an O vacancy with added 2 H near the interface of amorphous HfO2 on amorphous SiO2 (model 2), 1.0 Å into the amorphous HfO2 from interface 1; r2SCAN (remark: one site in one model; a metastable level in HSE06; the same calculation in HSE06 missed its lab check); transition level above valence band of amorphous HfO2 (+2/+1): 3.83 eV; transition level above valence band of amorphous HfO2 (+1/0): 0.92 eV